Task: estimate the HSE06 at r²SCAN's lattice result for an aluminum dopant on a silicon site paired with a sulfur dopant on an oxygen site in α-quartz silicon dioxide (P3$_2$21, no. 154) (charge 0, C1 symmetry, atom: the defect's Al, with 3 O and 1 S as neighbours).
Answer: largest wavenumber from the one-atom partial Hessian (rest of the lattice frozen) 643 cm^-1